{"compound": "Zn₃BeAl₈O₁₆", "space_group": "P6₃mc", "method": "r2SCAN", "mass density [g cm⁻³]": 4.41, "energy above the convex hull of competing phases [meV per atom]": 20, "crystal binding energy relative to isolated atoms [eV per atom]": 5.90}
{"compound": "CaZnO2", "space_group": "P3m1", "method": "r2SCAN", "mass density [g cm⁻³]": 4.36, "energy above the convex hull of competing phases [meV per atom]": 101, "crystal binding energy relative to isolated atoms [eV per atom]": 4.64}
{"compound": "InBi₂", "space_group": "P3̄m1", "method": "r2SCAN+rVV10", "V/N [A^3/atom]": 31.4}
{"compound": "VNi₂Ga₂", "space_group": "P3̄m1", "method": "PBEsol", "V/N [A^3/atom]": 13.4}
{"compound": "O'3-NaNiO2", "space_group": "C2/m", "method": "r2SCAN", "mass density [g cm⁻³]": 4.83, "energy above the convex hull of competing phases [meV per atom]": -24, "crystal binding energy relative to isolated atoms [eV per atom]": 4.26, "experiment": "density 4.72 g/cm³ (monoclinic low-temperature form)"}
{"compound": "In₈Te₁₂S₃", "space_group": "C2/c", "method": "r2SCAN+rVV10", "net spin moment [μ_B/atom]": 0.00}
{"compound": "Ba3La2Te10", "space_group": "I4/mmm", "method": "rev-vdW-DF2", "V/N [A^3/atom]": 34.9}
{"compound": "Sb₂S₅", "space_group": "P2₁/c", "method": "r2SCAN", "r2SCAN electronic dielectric constant": 8.53}
{"compound": "Ni₇O₈", "space_group": "Fm3̄m", "method": "r2SCANh", "V/N [A^3/atom]": 9.4}
{"compound": "LiSrPO₄", "space_group": "P31c", "method": "r2SCAN", "calculated E_gap [eV]": 5.50}
{"compound": "Ba₆IrAu", "space_group": "Fdd2", "method": "r2SCAN", "heat of formation [eV per atom]": -0.36}
{"compound": "ZnSc₇N₈", "space_group": "Fm3̄m", "method": "r2SCAN", "remark": "the magnetic order is undecided", "net spin moment [μ_B/atom]": 0.05}
{"compound": "AgInS₂", "space_group": "I4̄2d", "system": "temperature: 300", "method": "Boltzmann equation in PET-MAD, on a structure that the potential relaxed and DFT didn't", "κ_C/(κ_P + κ_C) at 300 K (phonon BTE, ML potential) [%]": 23.42, "four-phonon scattering fraction for heat-carrying phonons at 300 K (BTE, MLIP) [%]": 40.7, "mean free path above which phonons carry half of the heat at 300 K (Boltzmann transport, machine-learned potential) [nm]": 5.3, "lattice contribution to the a-axis thermal conductivity at 300 K (MLFF + BTE) [W m⁻¹ K⁻¹]": 0.56, "κ_L along b at 300 K (BTE, MLIP) [W m⁻¹ K⁻¹]": 0.56, "lattice thermal conductivity κ_L in the c direction at 300 K from the phonon BTE with a machine learning interatomic potential [W m⁻¹ K⁻¹]": 0.54}
{"compound": "CsGaBi₂Sb₂", "space_group": "Pnma", "method": "r2SCAN+rVV10", "mass density [g cm⁻³]": 6.56, "energy above the convex hull of competing phases [meV per atom]": -13, "crystal binding energy relative to isolated atoms [eV per atom]": 2.72}
{"compound": "LaGaGeH", "space_group": "P3m1", "method": "r2SCAN", "net spin moment [μ_B/atom]": 0.00}
{"compound": "ScV₃O₉", "space_group": "C2/c", "method": "r2SCAN+rVV10", "heat of formation [eV per atom]": -2.80}